Computed values

r2SCAN+U run on CrPaSb2O8 [Cmmm] finished: total magnetic moment per atom = 0.00 μB/atom
DFT-r2SCAN run on Tc2MgBa3O9 [P-3m1] finished: total magnetic moment per atom = 0.00 μB/atom
DFT-r2SCAN run on Ti4VMn [C2/m] finished: total magnetic moment per atom = 0.28 μB/atom
DFT-r2SCAN run on Pt5Pd5Co2 [C2/m] finished: total magnetic moment per atom = 0.63 μB/atom
DFT-r2SCAN run on ZnNbTiHf [P4mm] finished: total magnetic moment per atom = 0.00 μB/atom
r2SCAN+U run on V2ZrCaO7 [C2] finished: total magnetic moment per atom = 0.18 μB/atom
r2SCAN+rVV10 run on KCuAsCl6 [C2] finished: total magnetic moment per atom = 0.00 μB/atom
r2SCAN+U run on Na2CuNiF7 [Imma] finished: total magnetic moment per atom = 0.00 μB/atom
DFT-r2SCAN run on Mn [Cmcm] finished: total magnetic moment per atom = 0.00 μB/atom
DFT-r2SCAN run on Np2ScRb3O9 [P-3m1] finished: total magnetic moment per atom = 0.00 μB/atom
DFT-r2SCAN run on LiMnNpO6 [P42nm] finished: total magnetic moment per atom = 0.00 μB/atom
DFT-r2SCAN run on GaNi6Co [P4/mmm] finished: total magnetic moment per atom = 0.68 μB/atom
r2SCAN+U+rVV10 run on MnIF2 [C2/m] finished: total magnetic moment per atom = 1.25 μB/atom
r2SCAN+U run on Ni2Tl2RbF7 [I4/mmm] finished: total magnetic moment per atom = 0.00 μB/atom
DFT-r2SCAN run on Os4Sr7O19 [C2/m] finished: total magnetic moment per atom = 0.00 μB/atom
r2SCAN+U run on CrCoTeO6 [P-31c] finished: total magnetic moment per atom = 0.11 μB/atom
r2SCAN+U run on tavorite-type VPO4F finished: total magnetic moment per atom = 0.14 μB/atom
r2SCAN+rVV10 run on Bi3CeK4S8 [R-3m] finished: total magnetic moment per atom = 0.06 μB/atom
DFT-r2SCAN run on FeLaSi2 [P-1] finished: total magnetic moment per atom = 0.00 μB/atom
DFT-r2SCAN run on HfNp2UN4 [P2/m] finished: total magnetic moment per atom = 0.00 μB/atom
r2SCAN+U+rVV10 run on CsCuCo2Cl6 [C2/c] finished: total magnetic moment per atom = 0.00 μB/atom
DFT-r2SCAN run on LiPa3U3S8 [R-3m] finished: total magnetic moment per atom = 0.18 μB/atom
r2SCAN+U run on Ni2CoFe3(PO4)6 [R3] finished: total magnetic moment per atom = 0.61 μB/atom
DFT-r2SCAN run on Y5Ge2O12 [C2/m] finished: total magnetic moment per atom = 0.05 μB/atom
DFT-r2SCAN run on Fe2La3Si2N3 [I4/mmm] finished: total magnetic moment per atom = 0.39 μB/atom
DFT-r2SCAN run on TaRuRhIn [F-43m] finished: total magnetic moment per atom = 0.23 μB/atom
DFT-r2SCAN run on AgPt4Pd [P4/mmm] finished: total magnetic moment per atom = 0.12 μB/atom
DFT-r2SCAN run on CrTiSi [Pnma] finished: total magnetic moment per atom = 0.00 μB/atom
DFT-r2SCAN run on Pd2Rh5Fe4 [C2/m] finished: total magnetic moment per atom = 1.73 μB/atom
r2SCAN+U run on GdFeO3 [Pnma] finished: total magnetic moment per atom = 0.00 μB/atom [measured: saturation moment per atom = 0.0098 μB (orthoferrite, in a saturating field, weak ferromagnetic moment of canted antiferromagnet)]
DFT-r2SCAN run on Al2InY5 [I4/mcm] finished: total magnetic moment per atom = 0.17 μB/atom
r2SCAN+U run on TaTiBa2O6 [Immm] finished: total magnetic moment per atom = 0.00 μB/atom